DFT results

crystal; symmetry; functional; result
barium lanthanum carbide (Ba3LaC4); I4/mmm; DFT-PBEsol; bulk modulus 50 GPa
calcium silver indium sulfide (CaAg2InS4); I-42m; DFT-HSE06; "electronic density of states near the Fermi level (within about 0.2 eV) 0.150 states/eV per atom; modulus of rigidity (Hill average) 14.70 GPa; Young's modulus E in the Hill approximation 40.40 GPa; elastic stiffness constant C11 114.6 GPa; elastic stiffness constant C12 59.30 GPa; elastic stiffness constant C13 19.78 GPa"